Calculated properties

cubic ZnS (F-43m) with a 3.12% Br fraction on the S sublattice (8.0×10²⁰ cm⁻³), regularly spaced neutral dopants, constrained to the pristine r2SCAN cell
functional: r2SCAN
remark: not checked against measurements
SOC-induced change in EF − E_CBM (undoped host, rigid-band approximation, same electron concentration): -0.001 eV

Mg-doped AlP (F-43m, 6.25% of Al sites substituted, 1.5×10²¹ cm⁻³), regularly spaced neutral dopants, constrained to the pristine r2SCAN cell
functional: r2SCAN
remark: not checked against measurements
spin–orbit coupling (SOC) contribution to the depth of EF below the valence band top for the pure host with rigid bands at the same hole density: 0.019 eV